First-principles data

Task: estimate the DFT-PBEsol result for ZnCu2 (#227).
Answer: calculated VBM–CBM gap 0.0 eV

Task: estimate the DFT (LDA) result for ZrSi5N8 (R-3m) (on the lattice of ZrGe5N8).
Answer: calculated VBM–CBM gap 1.0 eV

Task: estimate the HSE06+D3(BJ) result for ZrMoS4 (Pm).
Answer: calculated VBM–CBM gap 0.0 eV

Task: estimate the TM result for TiFe3CoAu (R3m) (remark: doubtful).
Answer: calculated VBM–CBM gap 0.0 eV

Task: estimate the MVS result for Mg2HgZn2Te5 (#160) (+2.25% shear strain between [0001] and [11-20]).
Answer: calculated VBM–CBM gap 2.2 eV

Q: What does DFT-HSE06 give for YPd6Zn (P4/mmm)?
A: The calculated VBM–CBM gap is 0.0 eV.

Q: What does DFT-HSE06 give for CdHg2STe2 (C222)?
A: The calculated VBM–CBM gap is 0.0 eV.

Q: What does DFT (LDA) give for SrTa2O6 (#12) (+1.2% shear strain between [100] and [010])?
A: The calculated VBM–CBM gap is 4.1 eV.
Experimentally, unstrained SrTa2O6 (phase not stated) has a band gap of 4.4 eV (powder).

Task: estimate the DFT-HSE06 result for NaLuAs2O7 (#5).
Answer: calculated VBM–CBM gap 5.7 eV

Q: What does HISS give for TlSbF6 (#12)?
A: The calculated VBM–CBM gap is 6.0 eV.

Q: What does DFT (LDA) give for Ge3SeS5 (#156) (on the lattice of Pt3SeS5)?
A: The calculated VBM–CBM gap is 0.0 eV.

Task: estimate the PBEsol+DMFT result for TaNbN2 (Pmma).
Answer: calculated VBM–CBM gap 0.0 eV

Task: estimate the HSEsol result for MgCo5 (#189) (on the lattice of MgRh5).
Answer: calculated VBM–CBM gap 0.0 eV

Q: What does MS-B86bl give for HfTiZnIn (#99) (+2.4% biaxial strain in the (001) plane, other dimensions held)?
A: The calculated VBM–CBM gap is 0.0 eV.

Q: What does DFT-r2SCAN give for Mo2RhC (#194)?
A: The calculated VBM–CBM gap is 0.0 eV.

Task: estimate the MS0 result for InGaAl4P2Bi4 (Cm) (remark: doubtful: the cell isn't fully relaxed).
Answer: calculated VBM–CBM gap 0.1 eV